With r2SCAN meta-GGA, we obtain for Rh₄Pt₈In in C2/m a magnitude of the Pt spin magnetic moment with spin-orbit coupling of 0.26 Bohr magnetons and a net spin magnetic moment including spin–orbit interaction of 5.08 μB per formula unit. With r²SCAN+rVV10, we obtain for Tl₃Mn₂ScTe₆ in C2/m a magnitude of the Mn spin magnetic moment with spin-orbit coupling of 4.23 Bohr magnetons and a net spin magnetic moment including spin–orbit interaction of 8.36 μB per formula unit. With r2SCAN meta-GGA, we obtain for MnGa2PuO8 in Cmmm a magnitude of the Mn spin magnetic moment with spin-orbit coupling of 2.46 Bohr magnetons, a magnitude of the Pu spin magnetic moment with spin-orbit coupling of 2.01 Bohr magnetons and a net spin magnetic moment including spin–orbit interaction of 4.90 μB per formula unit. Calculations on In₂CrTe₄ in P-3m1 with r²SCAN+rVV10 yield a magnitude of the Cr spin magnetic moment with spin-orbit coupling of 3.72 Bohr magnetons and a net spin magnetic moment including spin–orbit interaction of 3.89 μB per formula unit. With r2SCAN meta-GGA, we obtain for BaBeUN₃ in P2₁/m a magnitude of the U spin magnetic moment with spin-orbit coupling of 0.81 Bohr magnetons. Calculations on Mn₂Pd₈Sb in C2/m with r2SCAN meta-GGA yield a magnitude of the Mn spin magnetic moment with spin-orbit coupling of 4.13 Bohr magnetons. With r²SCAN+rVV10, we obtain for PbPuBr₆ in C2/m a magnitude of the Pu spin magnetic moment with spin-orbit coupling of 3.82 Bohr magnetons and a net spin magnetic moment including spin–orbit interaction of 3.86 μB per formula unit. Calculations on Sc2FeIrGa4 in Amm2 with r2SCAN meta-GGA yield a magnitude of the Fe spin magnetic moment with spin-orbit coupling of 2.53 Bohr magnetons. Calculations on Pd₁₂Au₃In in P4/mmm with r2SCAN meta-GGA yield a magnitude of the Pd spin magnetic moment with spin-orbit coupling of 0.07 Bohr magnetons and a net spin magnetic moment including spin–orbit interaction of 0.81 μB per formula unit. Calculations on KLi₂NpBr₆ in R3 with r²SCAN+U yield a magnitude of the Np spin magnetic moment with spin-orbit coupling of 3.66 Bohr magnetons and a net spin magnetic moment including spin–orbit interaction of 3.88 μB per formula unit. With r2SCAN meta-GGA, we obtain for TiNiAu₂ in Pmmn a magnitude of the Ti spin magnetic moment with spin-orbit coupling of 0.20 Bohr magnetons. Calculations on Sr2CuPuS5 in Cmc21 with r2SCAN meta-GGA yield a magnitude of the Cu spin magnetic moment with spin-orbit coupling of 0.16 Bohr magnetons and a magnitude of the Pu spin magnetic moment with spin-orbit coupling of 3.74 Bohr magnetons. With r2SCAN meta-GGA, we obtain for Na₂YbNb₂O₇ in Imm2 a magnitude of the Yb spin magnetic moment with spin-orbit coupling of 0.18 Bohr magnetons and a net spin magnetic moment including spin–orbit interaction of 0.18 μB per formula unit. Calculations on CaPtGeO6 in P-31c with r2SCAN meta-GGA yield a magnitude of the Pt spin magnetic moment with spin-orbit coupling of 0.44 Bohr magnetons and a magnitude of the O spin magnetic moment with spin-orbit coupling of 0.18 Bohr magnetons. Calculations on TlMo2O2Cl7 in P-1 with r²SCAN+U+rVV10 yield a magnitude of the Mo spin magnetic moment with spin-orbit coupling of 0.40 Bohr magnetons. With r2SCAN meta-GGA, we obtain for UScTc₂ in P4/mmm a magnitude of the U spin magnetic moment with spin-orbit coupling of 0.00 Bohr magnetons and a net spin magnetic moment including spin–orbit interaction of 0.00 μB per formula unit.